{"formula": "S8 Ta2 V1 W1", "sg": "Imm2", "xc": "r²SCAN+rVV10", "near-Fermi-level density of states (DOS, window half-width ≈ 0.4 eV) [states/eV per atom]": 0.514}
{"formula": "Ir1 Mn5", "sg": "Cmmm", "xc": "GGA-PBEsol", "near-Fermi-level density of states (DOS, window half-width ≈ 0.4 eV) [states/eV per atom]": 1.094, "polycrystalline shear modulus in the Voigt-Reuss-Hill approximation [GPa]": 139.7, "Young's modulus E in the Hill approximation [GPa]": 337.9, "largest local spin magnetic moment μ_spin [Bohr magnetons]": 2.264, "Poisson's ratio (Voigt–Reuss–Hill average)": 0.209, "longitudinal wave speed cL in a polycrystal [km/s]": 5.808}
{"formula": "Sc2NiIn8", "sg": "P4/mmm", "xc": "HSE", "near-Fermi-level density of states (DOS, window half-width ≈ 0.4 eV) [states/eV per atom]": 0.343}
{"formula": "Co3 Ga1 Mn2 S8", "sg": "R-3m", "xc": "LDA", "remark": "not the ground state", "near-Fermi-level density of states (DOS, window half-width ≈ 0.4 eV) [states/eV per atom]": 0.465, "degree of spin polarisation around EF [%]": -4.75, "largest local spin magnetic moment μ_spin [Bohr magnetons]": 4.076}
{"formula": "Hf3 S4 Te4 V1", "sg": "P3m1", "case": "+2.4% shear strain between [11-20] and [0001]", "xc": "rVV10", "near-Fermi-level density of states (DOS, window half-width ≈ 0.4 eV) [states/eV per atom]": 0.417, "degree of spin polarisation around EF [%]": 35.42, "largest local spin magnetic moment μ_spin [Bohr magnetons]": 1.384, "E_strained − E_unstrained [meV per atom]": 0.328, "tangential stress [GPa]": 0.163}
{"formula": "Pd5Bi", "sg": "Cmme", "case": "+0.75% uniaxial strain along [100]", "xc": "GGA-PBEsol", "near-Fermi-level density of states (DOS, window half-width ≈ 0.4 eV) [states/eV per atom]": 0.789, "E_strained − E_unstrained [meV per atom]": 0.337, "longitudinal stress in uniaxial tension (+) or compression (−) [GPa]": 0.888}
{"formula": "As1 Pd2", "sg": "Cmc21", "case": "-3.6% biaxial strain in the (001) plane", "xc": "AM05", "near-Fermi-level density of states (DOS, window half-width ≈ 0.4 eV) [states/eV per atom]": 0.384}
{"formula": "Re2 Sn3 Te10", "sg": "P-3m1", "xc": "LAK", "near-Fermi-level density of states (DOS, window half-width ≈ 0.4 eV) [states/eV per atom]": 0.627}
{"formula": "Br5 Cl1 O6 Os3", "sg": "Fmm2", "case": "+1% uniaxial strain along [100]", "xc": "rev-vdW-DF2", "near-Fermi-level density of states (DOS, window half-width ≈ 0.4 eV) [states/eV per atom]": 0.687, "E_strained − E_unstrained [meV per atom]": 0.712, "longitudinal stress in uniaxial tension (+) or compression (−) [GPa]": 1.172}
{"formula": "Fe2 Ge1 Sb1 Zr2", "sg": "I-42d", "case": "spins ferromagnetic", "xc": "r²SCAN", "near-Fermi-level density of states (DOS, window half-width ≈ 0.4 eV) [states/eV per atom]": 0.366, "degree of spin polarisation around EF [%]": -84.57, "largest local spin magnetic moment μ_spin [Bohr magnetons]": 1.912}
{"formula": "Ti4Mn3Fe", "sg": "P4/mmm", "xc": "mBEEF", "near-Fermi-level density of states (DOS, window half-width ≈ 0.4 eV) [states/eV per atom]": 1.089}
{"formula": "Au1 Cu1 In1", "sg": "P-6m2", "xc": "LDA (VWN)", "near-Fermi-level density of states (DOS, window half-width ≈ 0.4 eV) [states/eV per atom]": 0.270}
{"formula": "Al3 Cu2 Hf1 Ni1 Sc2", "sg": "Ima2", "xc": "r²SCAN", "near-Fermi-level density of states (DOS, window half-width ≈ 0.4 eV) [states/eV per atom]": 0.455, "relative energy E_rel (reference: Amm2 ordering) [meV per atom]": -4.382}
{"formula": "Mg6 Sr1 Zn4", "sg": "P-6m2", "xc": "HSE", "near-Fermi-level density of states (DOS, window half-width ≈ 0.4 eV) [states/eV per atom]": 0.335}
{"formula": "Au8 Fe3", "sg": "C2/m", "case": "spins alternating (010) planes", "xc": "HSE", "near-Fermi-level density of states (DOS, window half-width ≈ 0.4 eV) [states/eV per atom]": 0.282, "largest local spin magnetic moment μ_spin [Bohr magnetons]": 3.668}
{"formula": "Ir1 Mg3 O6", "sg": "R-3", "case": "+2% biaxial strain in the (0001) plane", "xc": "GGA-PBEsol", "near-Fermi-level density of states (DOS, window half-width ≈ 0.4 eV) [states/eV per atom]": 0.621, "E_strained − E_unstrained [meV per atom]": 5.703, "⟨σ∥⟩ (tension positive) [GPa]": 4.371}